Calculated properties

Q: What does r2SCAN meta-GGA give for VNi8B2 [C2/m]?
A: The spectral reflectance R(λ) at 450 nm is 60 %, the spectral reflectance R(λ) at 550 nm is 64 %, the spectral reflectance R(λ) at 633 nm is 66 % and the spectral reflectance R(λ) at 650 nm is 66 %.

Task: estimate the r2SCAN meta-GGA result for tetragonal Ca₂Pd₅Zn₂In [P4/mbm].
Answer: spectral reflectance R(λ) at 450 nm 54 %, spectral reflectance R(λ) at 550 nm 50 %, spectral reflectance R(λ) at 633 nm 62 % and spectral reflectance R(λ) at 650 nm 63 %

Q: What does r2SCAN meta-GGA give for tetragonal Ba₂Au₃Al₄Sn [P-4m2]?
A: The spectral reflectance R(λ) at 450 nm is 49 %, the spectral reflectance R(λ) at 550 nm is 55 %, the spectral reflectance R(λ) at 633 nm is 58 % and the spectral reflectance R(λ) at 650 nm is 59 %.

Q: What does r2SCAN meta-GGA give for trigonal Cu₂Zn₇ [P-31m]?
A: The spectral reflectance R(λ) at 450 nm is 79 %, the spectral reflectance R(λ) at 550 nm is 80 %, the spectral reflectance R(λ) at 633 nm is 81 % and the spectral reflectance R(λ) at 650 nm is 81 %.

Task: estimate the r2SCAN meta-GGA result for HoRu2Ge2 [I4/mmm].
Answer: spectral reflectance R(λ) at 450 nm 41 %, spectral reflectance R(λ) at 550 nm 44 %, spectral reflectance R(λ) at 633 nm 47 % and spectral reflectance R(λ) at 650 nm 47 %

Q: What does r2SCAN meta-GGA give for Ir2TaAl [P4/mmm]?
A: The spectral reflectance R(λ) at 450 nm is 49 %, the spectral reflectance R(λ) at 550 nm is 47 %, the spectral reflectance R(λ) at 633 nm is 46 % and the spectral reflectance R(λ) at 650 nm is 45 %.

Q: What does r2SCAN meta-GGA give for orthorhombic BaCaPtGa [Amm2]?
A: The spectral reflectance R(λ) at 450 nm is 47 %, the spectral reflectance R(λ) at 550 nm is 50 %, the spectral reflectance R(λ) at 633 nm is 49 % and the spectral reflectance R(λ) at 650 nm is 47 %.

Q: What does r2SCAN meta-GGA give for tetragonal Y₂Pt₃Al₄Si [P-4m2]?
A: The spectral reflectance R(λ) at 450 nm is 47 %, the spectral reflectance R(λ) at 550 nm is 55 %, the spectral reflectance R(λ) at 633 nm is 56 % and the spectral reflectance R(λ) at 650 nm is 56 %.

Task: estimate the r2SCAN meta-GGA result for monoclinic Sc₃ZrTi₂N₆ [C2/m].
Answer: spectral reflectance R(λ) at 450 nm 18 %, spectral reflectance R(λ) at 550 nm 15 %, spectral reflectance R(λ) at 633 nm 39 % and spectral reflectance R(λ) at 650 nm 50 %

Task: estimate the r2SCAN meta-GGA result for monoclinic Ca₂CuGa₃ [Cm].
Answer: spectral reflectance R(λ) at 450 nm 56 %, spectral reflectance R(λ) at 550 nm 58 %, spectral reflectance R(λ) at 633 nm 55 % and spectral reflectance R(λ) at 650 nm 55 %

Task: estimate the r2SCAN meta-GGA result for ScHfSi4 [Amm2].
Answer: spectral reflectance R(λ) at 450 nm 50 %, spectral reflectance R(λ) at 550 nm 55 %, spectral reflectance R(λ) at 633 nm 55 % and spectral reflectance R(λ) at 650 nm 55 %

Q: What does r2SCAN meta-GGA give for monoclinic PdCu₃Al₂ [C2/m]?
A: The spectral reflectance R(λ) at 450 nm is 51 %, the spectral reflectance R(λ) at 550 nm is 50 %, the spectral reflectance R(λ) at 633 nm is 64 % and the spectral reflectance R(λ) at 650 nm is 68 %.

Q: What does r2SCAN meta-GGA give for orthorhombic CuZnAl [Imm2]?
A: The spectral reflectance R(λ) at 450 nm is 69 %, the spectral reflectance R(λ) at 550 nm is 76 %, the spectral reflectance R(λ) at 633 nm is 76 % and the spectral reflectance R(λ) at 650 nm is 76 %.

Task: estimate the r2SCAN meta-GGA result for tetragonal CaCu₂Si₂ [I4/mmm].
Answer: spectral reflectance R(λ) at 450 nm 38 %, spectral reflectance R(λ) at 550 nm 33 %, spectral reflectance R(λ) at 633 nm 44 % and spectral reflectance R(λ) at 650 nm 46 %

Q: What does r2SCAN meta-GGA give for rhombohedral MgIn₃Sn₃ [R-3]?
A: The spectral reflectance R(λ) at 450 nm is 88 %, the spectral reflectance R(λ) at 550 nm is 87 %, the spectral reflectance R(λ) at 633 nm is 87 % and the spectral reflectance R(λ) at 650 nm is 87 %.

Q: What does r2SCAN meta-GGA give for Y3Sc4Ir4 [Immm]?
A: The spectral reflectance R(λ) at 450 nm is 45 %, the spectral reflectance R(λ) at 550 nm is 45 %, the spectral reflectance R(λ) at 633 nm is 49 % and the spectral reflectance R(λ) at 650 nm is 51 %.

Q: What does r2SCAN meta-GGA give for ErPt [Pnma]?
A: The spectral reflectance R(λ) at 450 nm is 47 %, the spectral reflectance R(λ) at 550 nm is 43 %, the spectral reflectance R(λ) at 633 nm is 46 % and the spectral reflectance R(λ) at 650 nm is 47 %.

Q: What does r2SCAN meta-GGA give for tetragonal Li₂NiAl₈ [P4/mmm]?
A: The spectral reflectance R(λ) at 450 nm is 70 %, the spectral reflectance R(λ) at 550 nm is 70 %, the spectral reflectance R(λ) at 633 nm is 73 % and the spectral reflectance R(λ) at 650 nm is 73 %.

Task: estimate the r2SCAN meta-GGA result for tetragonal Pt₅CdP [P4/mmm].
Answer: spectral reflectance R(λ) at 450 nm 61 %, spectral reflectance R(λ) at 550 nm 62 %, spectral reflectance R(λ) at 633 nm 61 % and spectral reflectance R(λ) at 650 nm 60 %

Task: estimate the r2SCAN meta-GGA result for ScCu2Ge2 [I4/mmm].
Answer: spectral reflectance R(λ) at 450 nm 47 %, spectral reflectance R(λ) at 550 nm 53 %, spectral reflectance R(λ) at 633 nm 56 % and spectral reflectance R(λ) at 650 nm 56 %

Task: estimate the r2SCAN meta-GGA result for Ta6Nb5Sb [Immm].
Answer: spectral reflectance R(λ) at 450 nm 49 %, spectral reflectance R(λ) at 550 nm 51 %, spectral reflectance R(λ) at 633 nm 55 % and spectral reflectance R(λ) at 650 nm 57 %

Task: estimate the r2SCAN meta-GGA result for tetragonal HfMnAu₄ [P4/mmm].
Answer: spectral reflectance R(λ) at 450 nm 47 %, spectral reflectance R(λ) at 550 nm 47 %, spectral reflectance R(λ) at 633 nm 47 % and spectral reflectance R(λ) at 650 nm 47 %

Q: What does r2SCAN meta-GGA give for tetragonal KBa₂Bi₂O₇ [I4mm]?
A: The spectral reflectance R(λ) at 450 nm is 13 %, the spectral reflectance R(λ) at 550 nm is 8 %, the spectral reflectance R(λ) at 633 nm is 29 % and the spectral reflectance R(λ) at 650 nm is 27 %.

Q: What does r2SCAN+rVV10 give for orthorhombic Ba₁₁Sb₁₀ [Immm]?
A: The spectral reflectance R(λ) at 450 nm is 38 %, the spectral reflectance R(λ) at 550 nm is 41 %, the spectral reflectance R(λ) at 633 nm is 39 % and the spectral reflectance R(λ) at 650 nm is 39 %.